PET-OMAD-S (machine-learned potential) run on InGa5Sb6 in R3, +2% biaxial strain in the (0001) plane, other dimensions held finished: softest optical mode frequency at q = 0 (negative if unstable) = 37.94 1/cm
DFT-r2SCAN run on RuCoAl in Cmcm, +1.6% biaxial strain in the (001) plane finished: softest optical mode frequency at q = 0 (negative if unstable) = 31.98 1/cm
DFT-PBEsol run on CsNaCd2P2 in P-3m1 finished: formation energy per atom = -0.3 eV atom⁻¹
DFT-PBEsol run on CuGeAsTe in R3m finished: stiffness matrix element C13 = 44.20 GPa, stiffness matrix element C33 = 108.4 GPa, stiffness matrix element C44 = 25.05 GPa, ν (Hill average) = 0.367, polycrystalline longitudinal elastic wave velocity v_l = 3.923 km/s, speed of sound (shear waves, polycrystal) = 1.797 km/s